Computed values

Calculations on orthorhombic NbCs<sub>3</sub>O<sub>4</sub> [Imm2] with LAK (remark: doubtful) yield a hole effective mass m<sub>h</sub>* harmonically averaged over directions of 4.888 m₀.
Calculations on triclinic C<sub>14</sub>H<sub>12</sub>N<sub>2</sub>O<sub>4</sub> [P-1] (under 6 GPa pressure) with r²SCAN+D3(BJ) (remark: doubtful: two programs disagree under rVV10) yield an electron band mass of 3.40 m₀.
With HSE06, we obtain for HfSiGe2O8 [P-1] (P-1 order with 67% unlike pairs) a density of 6.904 g/cm3 and a nearest-neighbor distance averaged over all atoms of 1.841 Å.
With r²SCAN+D3(BJ), we obtain for triclinic C<sub>10</sub>H<sub>8</sub>N<sub>2</sub>O<sub>2</sub>Te [P-1] (remark: doubtful: it relaxed to a cell whose proportions differ from the given one's by over 8%) an atomic volume of 10.3 Å3/atom.